First-principles data

Task: estimate the DFT (PBEsol) result for L10 FeNi (P4/mmm, tetragonal) (remark: without LO-TO splitting).
Answer: highest zone-center phonon frequency 300 cm-1

Task: estimate the PET-MAD-S 1.6 (machine-learned potential) result for ordered InP₀.₂₅As₀.₂₅Sb₀.₅ (P3m1, trigonal) (remark: without LO-TO splitting).
Answer: highest zone-center phonon frequency 302 cm-1

Q: What does DFT (PBEsol) give for AlPO₄ (I4̄, tetragonal)?
A: The density is 2.141 g/cm³, the lattice constant a is 5.050 Å, the lattice constant c is 7.417 Å and the mean distance from the Al site to its 4 nearest neighbours is 1.743 Å.
Measurements on AlPO4 (phase not stated) find a density of 2618 kg/m³, or 2.618 g/cm³ (single crystal).

Task: estimate the PET-OMAD-S (machine-learned potential) result for Ni₅Ge₃ (C2/c, monoclinic) (-1% uniaxial strain parallel to [001]).
Answer: energy relative to the unstrained cell 0.627 meV/atom and uniaxial stress, positive in tension -1.624 GPa